Calculations on triclinic C14H22CoN4O12 (P-1) with r2SCAN+rVV10 yield a C 2p orbital occupancy per atom of 2.3, a centroid of the occupied C 2p PDOS (E_VBM = 0) of -6.01 eV, an O 2p orbital occupancy per atom of 4.8 and a centroid of the occupied O 2p PDOS (E_VBM = 0) of -4.93 eV.
With r2SCAN+rVV10, we obtain for monoclinic AgBa4I2Br (P2/m) a Br 4p orbital occupancy per atom of 5.7 and a barycentre of the filled part of the Br 4p band referenced to the Fermi energy of -6.14 eV.
Calculations on monoclinic Pd2RhBa8 (C2/m) with r2SCAN+rVV10 yield a Ba 5p orbital occupancy per atom of 6.0, a barycentre of the filled part of the Ba 5p band referenced to the Fermi energy of -14.28 eV, a Rh 4d orbital occupancy per atom of 9.1, a barycentre of the filled part of the Rh 4d band referenced to the Fermi energy of -2.02 eV, a Pd 4d orbital occupancy per atom of 9.7 and a barycentre of the filled part of the Pd 4d band referenced to the Fermi energy of -2.66 eV.
Calculations on tetragonal Ni7As2Te (I4/mmm) with r2SCAN yield a Te 5s orbital occupancy per atom of 1.7, a barycentre of the filled part of the Te 5s band referenced to the Fermi energy of -13.71 eV, a Te 5p orbital occupancy per atom of 4.2 and a barycentre of the filled part of the Te 5p band referenced to the Fermi energy of -6.21 eV.